DFT results

Formula  Case  Method  Remark  Result
clean (111) facet of Cu  reaction Hf(NEtMe)4 → C12H31HfN4* + H* (by C-H scission; Hf(NEtMe)4 = tetrakis(ethylmethylamido)hafnium) at a full inhibitor layer of acetylacetone (enol) (bound by Hacac → C5H7O2* + ½ H2; 2.7 per nm²), less one molecule per cell,, 1.48 nm² supercell  rev-vdW-DF2//r2SCAN+rVV10  not checked against measurements; a product has no bond to the surface, and might desorb; the inhibitors move aside, over an unknown barrier  reaction energy from the separated reactants to the adsorbed products 0.01 eV
HCOOH* + I* → HCOO* + HI* on Mo(110)  -  rev-vdW-DF2  not checked against measurements  reaction energy relative to isolated adsorbed species, without coadsorbate interactions 1.30 eV
otherwise H-covered 4H-SiC(0001) with bilayer steps  reaction SiH3* + H* → SiH2* + H2(g) (elimination from an adsorbed fragment; the group's H leaves with the other site's H, and its Si atom bonds to that site) at an atom of a step's edge and the lower terrace's nearest (C-SiH3 and Si-H), 2.62 nm² cell  HSE06-D3(BJ)//r2SCAN+rVV10  not checked against measurements  net reaction energy to the desorbed, separated products 0.71 eV; ΔE_r to the adsorbed product state, prior to desorption 0.65 eV; ΔE_des of the gaseous product 0.06 eV
CHCHCHC* → CCHCHC* + H* on Rh(111)  -  rev-vdW-DF2  not checked against measurements  reaction energy relative to isolated adsorbed species, without coadsorbate interactions -0.25 eV
a-HfO2 slab with 6.7 surface OH per nm²  reaction O-[C3H9Si]* + HfCp(NMe2)3 → O-Hf(C5H5)(NMe2)2* + [C3H9Si]NMe2 (HfCp(NMe2)3 = (cyclopentadienyl)tris(dimethylamido)hafnium) at a full inhibitor layer of (dimethylamino)trimethylsilane (bound by SiMe3(NMe2) + H* → SiC3H9* + C2H7N; 2.5 per nm²), less one molecule per cell,, 1.19 nm² supercell  HSE06-D3(BJ)//r2SCAN+rVV10  not checked against measurements; one patch of a glass that a learned potential made; other bonds change too  reaction energy from the separated reactants to the adsorbed products -0.99 eV; ΔE_r for non-interacting reactants going to non-interacting products -0.49 eV
CH3F* → CH3* + F* on W(110)  -  RPBE//rev-vdW-DF2  not checked against measurements  reaction energy relative to isolated adsorbed species, without coadsorbate interactions -1.87 eV
a-Ta2O5 slab with 4.7 surface OH per nm²  reaction O-H* + Ru(EtCp)2 → O-Ru(EtCp)* + EtCpH (Ru(EtCp)2 = bis(ethylcyclopentadienyl)ruthenium) at a full inhibitor layer of butylphosphonic acid (bound by BuPO3H2 + OH* → PC4H10O3* + H2O; 4.7 per nm²), less one molecule per cell,, 1.27 nm² supercell  r2SCAN+rVV10  not checked against measurements; one patch of a glass that a learned potential made; the reference layer relaxed to a lower form; the separated products may be too high; the slab has a lower form  ΔE_r for non-interacting reactants going to non-interacting products 1.75 eV
the reaction Ru(acac)(CO)* → Ru(CO)* + acac* on Ru(0001)  acac: acetylacetonate  r2SCAN+rVV10//rev-vdW-DF2  this method puts whole depositions too far uphill  reaction energy relative to isolated adsorbed species, without coadsorbate interactions 0.09 eV
Si0.5Ge0.5(100)-(2×1):F (one F per dimer atom)  etch step (*Si)SiF3 → *SiF + SiF2(g) (SiF2 leaving; once the site has reacted with 2 F2), at the Si that starts bonded to F at 1.56, F at 1.58, F at 1.59 and Si at 2.34 Å, whose 1.59 Å bond breaks, whose 2.34 Å bond breaks, 1.22 nm² cell  RPBE//r2SCAN+rVV10  r2SCAN+rVV10 missed its lab check on desorption; may include the relief of strain in an etched pit; one random arrangement of the alloy  rxn energy (to sep. products) 1.26 eV
amorphous sp²-bonded BN  reaction B-N + H2 → B-H + H-N of one molecule with one B-N bond, at one 1.44 Å bond picked as typical, with the attacked B bonded to 3 N, and the leaving N to 3 B at angles of 110° and 119° to the bond  rev-vdW-DF2 on r2SCAN+rVV10 geometries  the same calculation in r2SCAN+rVV10 missed its lab check on reaction energies; the glass is a bond-switching model  product-state energy with the free molecule plus empty glass as the zero of energy (negative = more stable) 0.58 eV
reaction Ni(PF3)* → Ni* + PF3* on Ni-terminated δ-Ni2Si(100) (axes b < a < c)  -  rev-vdW-DF2  this method puts whole depositions too far uphill  reaction energy relative to isolated adsorbed species, without coadsorbate interactions 0.00 eV
the reaction Ti(C2H4)CpCl2* → TiCpCl2* + C2H4* on Al-terminated Al3Ti(110)  -  RPBE//rev-vdW-DF2  this method puts whole depositions too far uphill  reaction energy relative to isolated adsorbed species, without coadsorbate interactions -0.79 eV
splitting of surface-bound HCHO into surface-bound HCO and one hydrogen adatom on the molybdenum/silicon-terminated (110) face of tetragonal MoSi2  -  optB88-vdW//rev-vdW-DF2  not checked against measurements  reaction energy relative to isolated adsorbed species, without coadsorbate interactions 0.02 eV
reaction Ir(Cp)* + H* → Ir* + CpH* on Al/Ir-terminated IrAl(110)  -  r2SCAN+rVV10//rev-vdW-DF2  this method puts whole depositions too far uphill  reaction energy relative to isolated adsorbed species, without coadsorbate interactions 0.90 eV
SiOCH model surface of methylated a-SiO2 (2.8 Si-CH3/nm², 1.4 OH/nm²)  reaction O-H* + benzaldehyde → O-(benzaldehyde·H)*, 1.45 nm² supercell  ωB97M-V//r2SCAN+rVV10  not checked against measurements; one patch of a glass that a learned potential made; the slab may have a lower form  reaction energy from the separated reactants to the adsorbed products -0.67 eV
dissociation of SiI2N(C(CH3)(NCH3))(CH3)* into SiIN(C(CH3)(NCH3))(CH3)* and I* on Ni/Si-terminated NiSi(111)  -  rev-vdW-DF2  not checked against measurements  reaction energy relative to isolated adsorbed species, without coadsorbate interactions -0.38 eV